Computed values

| Formula | Case | Theory | Remark | Mean change on doping in the bond vectors of cation layer 7, counted from the polarization's positive face [Å] |
|---|---|---|---|---|
| unsupported (0001) nanosheet of 7 cation layers taken from the wurtzite polymorph of AlN (P6_3mc) | 2×2 cell of 33 Å², terminated by 3 OH⁻ (positive face) and 3 H⁺ (negative face), with 1 Al replaced by In in the surface cation layer at the negative face | r2SCAN+rVV10 | not checked against measurements | 0.19 |